{"compound": "La2NBi", "space_group": "P4/nmm", "system": "(100) surface, 4.8 Å film", "method": "r²SCAN", "theoretical direct band gap [eV]": 0.961}
{"compound": "La2Pt3AgGe4", "space_group": "C222", "system": "Sb substituting for Ge (site 3 of 3), 1 in 12", "method": "SOGGA", "D(E) averaged from about 0.4 eV below to about 0.4 eV above E_F [states/eV per atom]": 0.439}
{"compound": "NiTa4P", "space_group": "P4/mcc", "system": "(101) surface, 3.8 Å film", "method": "HSEsol", "theoretical bandgap energy [eV]": 0.0}
{"compound": "Co2Sr3O4Cl2", "system": "slab model of the (101) surface, about 8 Å thick, with Mn for the outermost Co", "method": "r²SCAN", "D(E) averaged from about 0.2 eV below to about 0.2 eV above E_F [states/eV per atom]": 0.046, "electron spin polarization in an energy window around E_F [%]": 60.01, "largest single-site spin moment (m_max) [μB]": 4.301}
{"compound": "MnAu5Cu6", "space_group": "Immm", "system": "(001) surface, 11.8 Å film", "method": "r²SCAN", "D(E) averaged from about 0.2 eV below to about 0.2 eV above E_F [states/eV per atom]": 0.338, "electron spin polarization in an energy window around E_F [%]": -0.51, "largest single-site spin moment (m_max) [μB]": 4.186}
{"compound": "Rh2Al3", "space_group": "P-3m1", "system": "neutral Rh interstitial, 30-atom cell, Al-rich", "method": "PBEsol", "E_form [eV]": -0.9}
{"compound": "Pd3Co4Fe3", "space_group": "P3m1", "system": "Cu substitutional on Pd (CuPd) (site 3 of 3), 16.7% Cu", "method": "r²SCAN", "D(E) averaged from about 0.4 eV below to about 0.4 eV above E_F [states/eV per atom]": 0.790, "electron spin polarization in an energy window around E_F [%]": -64.86, "total spin magnetic moment of the cell [μB]": 33.26, "largest single-site spin moment (m_max) [μB]": 2.911}
{"compound": "MnCr5Ta6", "space_group": "Immm", "system": "(001) surface, 6.5 Å film", "method": "r²SCAN", "⟨d_NN⟩ [angstrom]": 2.634, "vertical distance between the film's topmost and bottommost nuclei [angstrom]": 4.426, "smallest interatomic separation [angstrom]": 2.603}
{"compound": "Bi3PtBa", "space_group": "Pmn21", "system": "(010) surface, 13.1 Å film", "method": "r²SCAN", "⟨d_NN⟩ [angstrom]": 2.894, "vertical distance between the film's topmost and bottommost nuclei [angstrom]": 11.52, "smallest interatomic separation [angstrom]": 2.732}
{"compound": "alpha-TeVO4", "system": "(001) surface, 12.1 Å film", "method": "optPBE-vdW", "electron affinity χ [eV]": 4.5}
{"compound": "HgCd2S2Se", "space_group": "I-4m2", "system": "neutral antisite Se on the S sublattice (SeS), 30-atom cell", "method": "optB88-vdW", "theoretical maximum gap around the Fermi energy [eV]": 0.283, "theoretical HOMO-LUMO energy gap ΔE_HL [eV]": 0.283}
{"compound": "NiSr2O3Cl", "space_group": "P4/nmm", "system": "(100) surface, 5.7 Å film", "method": "r2SCAN+rVV10", "D(E) averaged from about 0.2 eV below to about 0.2 eV above E_F [states/eV per atom]": 0.183, "electron spin polarization in an energy window around E_F [%]": -5.95, "largest single-site spin moment (m_max) [μB]": 1.121}